First-principles data

crystal; space group; method; remark; energy of formation [eV per atom]
K5RbS6; Amm2; r²SCAN; doubtful: it includes the strain energy of another functional's geometry; -1.13